Simulation summary

With r2SCAN+rVV10, we obtain for the (001) face of iridium cobalt silicide (IrCoSi$_2$) (space group P2$_1$) (thickness t = 18.5 Å) (remark: doubtful: it includes the strain energy of another functional's geometry) a γ$_{surf}$ of 1.95 J m⁻².
With RPBE, we obtain for the (110) face of zinc-blende cadmium(II) telluride (space group F$\bar{4}$3m) (thickness t = 9.3 Å) (remark: doubtful: it includes the strain energy of another functional's geometry) a γ$_{surf}$ of 0.12 J m⁻².
With PET-OMat-S (machine-learned potential), we obtain for the (010) surface of GeCSi6 (space group Cm) (5.6 Å film) a γ$_{surf}$ of 1.22 J m⁻².
With MACE-MPA-0 (machine-learned potential), we obtain for the (110) face of chalcopyrite copper indium disulfide (thickness t = 7.8 Å) a γ$_{surf}$ of 0.41 J m⁻².
With r²SCAN, we obtain for the (001) face of tantalum vanadium carbide (Ta$_2$VC$_3$) (space group Immm) (thickness t = 9.2 Å) a γ$_{surf}$ of 3.62 J m⁻².
Calculations on the (11$\bar{2}$0) face of GaInAsSb (space group R3m) (thickness t = 8.6 Å) with PBE (remark: doubtful: it includes the strain energy of another functional's geometry) yield a γ$_{surf}$ of 0.43 J m⁻².
With WC, we obtain for the (11$\bar{2}$0) face of A-type yttrium sesquioxide (space group P$\bar{3}$m1) (thickness t = 7.3 Å) (remark: doubtful: it includes the strain energy of another functional's geometry) a γ$_{surf}$ of 1.48 J m⁻². Measurements on Y2O3 (cubic, Ia-3) find a mean surface energy of 1.66 J/m² (surface enthalpy).
With PBEsol, we obtain for the (010) face of indium gallium aluminum antimonide (InGaAlSb$_3$) (space group Imm2) (thickness t = 8.9 Å) a γ$_{surf}$ of 0.52 J m⁻².
Calculations on the (100) surface of D022 ZrAl3 (space group I4/mmm) (4.0 Å film) with r²SCAN (remark: doubtful: it includes the strain energy of another functional's geometry) yield a γ$_{surf}$ of 1.82 J m⁻².
Calculations on the (101) face of L10 iron platinum (space group P4/mmm) (thickness t = 8.7 Å) with PBEsol yield a γ$_{surf}$ of 2.12 J m⁻².
With PBEsol, we obtain for the (010) face of silicon(IV) oxide (space group Cc) (thickness t = 13.1 Å) a γ$_{surf}$ of 1.86 J m⁻². In the lab, SiO2 (amorphous) shows a mean surface energy of 0.26 J/m² (siloxane (Si-O-Si) surface).
Calculations on the (001) surface of WGe2 (space group I4/mmm) (4.1 Å film) with PBEsol yield a γ$_{surf}$ of 1.73 J m⁻².
With PBEsol, we obtain for the (110) face of anatase hafnium(IV) oxide (space group I4$_1$/amd) (thickness t = 5.6 Å) a γ$_{surf}$ of 1.66 J m⁻².
With LDA, we obtain for the (100) face of Co$_2$GeSi (space group P2$_1$) (thickness t = 9.1 Å) (remark: doubtful: it includes the strain energy of another functional's geometry) a γ$_{surf}$ of 1.92 J m⁻².
With PBE, we obtain for the (010) surface of In2AlAs2Sb (space group Imm2) (8.7 Å film) (remark: doubtful: it includes the strain energy of another functional's geometry) a γ$_{surf}$ of 0.48 J m⁻².
With WC, we obtain for the (010) face of FePdNi intermetallic (space group Imm2) (thickness t = 8.8 Å) (remark: doubtful: it includes the strain energy of another functional's geometry) a γ$_{surf}$ of 2.44 J m⁻².